| crystal | symmetry | method | remark | calculated band gap by HISS [eV] | calculated excess of the least direct gap over the band gap by HISS [eV] | lab value |
|---|---|---|---|---|---|---|
| zinc-blende aluminum antimonide | - | HISS | - | 1.98 | 0.67 | band gap = 1.58 eV (zincblende, 300 K) |
| KHoS2 | R-3m, #166 | HISS | 4f levels left out | 3.72 | 0.83 | - |
| lithium magnesium orthosilicate | Pc, #7 | HISS | - | 7.96 | 0.15 | - |